SnIn<sub>2</sub>Br<sub>2</sub>I<sub>2</sub> (space group C2/m, #12), (010) surface plane, thickness t = 10.8 Å / HSE06 hybrid DFT / calculated direct band gap 1.584 eV
SnPb<sub>3</sub>S<sub>2</sub>Se<sub>2</sub> (space group P4/mmm, #123), (110) surface plane, thickness t = 8.9 Å / HSE06 hybrid DFT / calculated direct band gap 1.067 eV
Zr2NiS4 (space group Cm) / HSE06 hybrid DFT / calculated direct band gap 0.801 eV
Cd<sub>3</sub>BeS<sub>2</sub>Te<sub>2</sub> (space group R3m, #160), (11-20) surface plane, thickness t = 6.3 Å / HSE06 hybrid DFT / calculated direct band gap 2.483 eV
CuKTe (space group P6<sub>3</sub>/mmc, #194), (11-20) surface plane, thickness t = 4.4 Å / GGA-PBEsol / calculated direct band gap 1.960 eV
SnCd<sub>2</sub>SiP<sub>4</sub> (space group I-4, #82) / HSE06 hybrid DFT / calculated direct band gap 1.972 eV
PbGeI<sub>4</sub> (space group C2/m, #12), 2D form, 3-layer-thick film / HISS+SOC / calculated direct band gap 2.565 eV
BaPtTeO6 (space group P312) / HISS / calculated direct band gap 5.009 eV
cesium tribromocuprate(II) (CsCuBr<sub>3</sub>) (space group I4/mmm, #139) / HSE06 hybrid DFT / calculated direct band gap 0.516 eV
ordered PbS<sub>0.2</sub>Te<sub>0.8</sub> (space group R-3m, #166) / rSCAN / calculated direct band gap 0.932 eV
Al<sub>2</sub>GaIn<sub>3</sub>N<sub>6</sub> (space group C2, #5) / HSEsol / calculated direct band gap 2.155 eV
BeZnSn2As4 (space group I-4), (100) surface, 5.7 Å film / HSE06 hybrid DFT / calculated direct band gap 1.334 eV
InSeO3F(010) (space group P-1), slab thickness = 12.4 Å / GGA-PBEsol / calculated direct band gap 3.028 eV
TlAlPo2 (space group I4/mcm), (101) surface, 8.1 Å film / GGA-PBEsol / calculated direct band gap 1.064 eV
Ga<sub>2</sub>InB<sub>2</sub>Sb<sub>5</sub> (space group R3m, #160), (11-20) surface plane, thickness t = 6.1 Å / r2SCAN meta-GGA (remark: doubtful: the gap is so narrow that the bands may be crossed or inverted) / calculated direct band gap 0.048 eV
Al<sub>3</sub>InP<sub>2</sub>Sb<sub>2</sub> (space group P3m1, #156), (11-20) surface plane, thickness t = 6.3 Å / HISS+SOC / calculated direct band gap 1.464 eV